First-principles data

Compound, Symmetry, Case, Theory, Transition level above valence band (0/-1) [eV], Transition level below conduction band (0/-1) [eV]
tetragonal Ag2HgI4, P-42m, V_Ag, HSE06, 0.19, 1.84